K$_{2}$SnTeO$_{6}$ [R3, No. 146]
functional: PBEsol
mean electron mass: 0.47 m_e

RbKPtC$_{2}$ [P3m1, No. 156]
functional: TM
mean electron mass: 0.28 m_e